First-principles data

DFT-r2SCAN predicts that wurtzite BeO has a bulk modulus of 221 GPa. When it is measured, the bulk modulus is 240 GPa.
DFT-PBEsol gives Pb₂ZnO₃ [Immm] (remark: doubtful) a mean electronic relative permittivity of 10.39 and a long-wavelength refractive index (mean over directions) of 3.223.
DFT-PBEsol predicts that Ru₃Pt₂Ni [P4/mmm] (remark: without LO-TO splitting) has a highest zone-center phonon of 252 cm-1.
DFT-PBEsol gives HgMnPd [P4/nmm] (remark: not the ground state) a density of 12.63 g/cm³, a mean distance to the nearest neighbour of 2.670 Å, a lattice constant a of 2.923 Å, a lattice constant c of 11.14 Å and a mean distance from the Mn site to its 14 nearest neighbours of 2.771 Å.
DFT-r2SCAN gives KTlPdCl₃Br [Pm] a formation energy of -1.28 eV/atom.
DFT-r2SCAN predicts that LaGa₂ [Fd3̄m] has a density of states within about 0.2 eV of the Fermi level of 0.516 states/eV per atom, a Drude plasma energy (mean over directions) of 3.943 eV and a resistivity times mean free path, ρλ (mean over directions) of 15.77 10⁻¹⁶ Ω m².
DFT-r2SCAN predicts that KInSi₂O₆ [C2/c] (remark: doubtful) has a hole mass (harmonic mean over directions) of 2.892 m_e.
DFT-HSE06 predicts that Cs₂PdBr₄ [I4/mmm] (in the unit cell of Rb₂PdBr₄) has a calculated band gap of 2.85 eV.
DFT-PBEsol predicts that TaNbRu [I4mm] has a formation energy of -0.22 eV/atom.
rMS-RPBEl predicts that LiLa2CuO2Se2 [P-4m2] (on the lattice of LiLa2CuO2S2) has a calculated band gap of 2.14 eV.
DFT-PBEsol gives AgCu2Sn [I-4m2] (on the lattice of AgCu2Al) a resistivity from phonons at 300 K (in the basal plane) of 3.919 μΩ cm, a resistivity from phonons at 300 K (along c) of 4.038 μΩ cm, an electron-phonon coupling constant λ of 0.193 and an electrons' mean free path at 300 K of 24.80 nm.
mBEEF predicts that TaFeNiAl [F4̄3m] (in the unit cell of TaFeIrAl) has a density of states within about 0.2 eV of the Fermi level of 0.240 states/eV per atom, a mean Fermi velocity of 3.340 10⁵ m/s, a spin polarisation near the Fermi level of 77.72 % and a largest spin moment on one atom of 1.513 μB.
DFT (LDA) predicts that Y2ZnSb [Amm2] has a calculated band gap of 0.00 eV.
DFT-HSE06 predicts that Ta₂AuMg [P4/mmm] has a density of states within about 0.2 eV of the Fermi level of 0.521 states/eV per atom, a mean Fermi velocity of 6.188 10⁵ m/s, a shear modulus (Hill average) of 58.16 GPa, a Young's modulus (Hill average) of 153.3 GPa, an elastic constant C11 of 266.8 GPa and an elastic constant C12 of 68.54 GPa.
mBEEF gives Mg2HgZnTeSe3 [Pmm2] a calculated band gap of 1.47 eV.
DFT-HSE06 predicts that FePtPdCu [F222] has a calculated band gap of 0.00 eV.
DFT-PBEsol gives chalcopyrite ZnSnN2 [I-42d] (-1% uniaxial strain along [001]) an energy relative to the unstrained cell of 0.474 meV/atom and a uniaxial stress, positive in tension of -1.058 GPa.
r2SCAN+rVV10 gives GeS [P3m1] (+2% biaxial strain in the (0001) plane) (remark: without LO-TO splitting) a highest zone-center phonon of 360 cm-1.
DFT-r2SCAN gives HfRh₃ [R3̄m] a lattice constant a of 5.538 Å, a lattice constant c of 6.781 Å, a density of 13.48 g/cm³, a mean distance to the nearest neighbour of 2.768 Å and a mean distance from Hf to its 12 nearest neighbours of 2.769 Å.
DFT-r2SCAN predicts that HfSi5C6 [R3] (+1.5% biaxial strain in the (0001) plane) has a lattice constant a of 5.613 Å, a lattice constant c of 15.02 Å, a density of 4.754 g/cm³, a mean distance to the nearest neighbour of 1.911 Å, a shortest distance from Si to its first shell of neighbours of 1.862 Å and a longest distance from Si to its first shell of neighbours of 2.025 Å.
DFT (LDA) predicts that BaPdSbO₆ [P312] (remark: without LO-TO splitting) has a highest zone-center phonon of 636 cm-1.
DFT-HSE06 predicts that BaSrZn [P4/mmm] (remark: doubtful: it includes the strain energy of another functional's geometry) has a formation energy of -0.11 eV/atom.
DFT-PBEsol predicts that CdSiP₂ chalcopyrite (ε_[100] = +0.5%, uniaxial) has an energy relative to the unstrained cell of 0.127 meV/atom and a uniaxial stress, positive in tension of 0.392 GPa.
DFT-HSE06 predicts that Ag₂HgGeS₂Se₂ [Fmm2] (remark: doubtful) has a hole mass (harmonic mean over directions) of 0.298 m_e.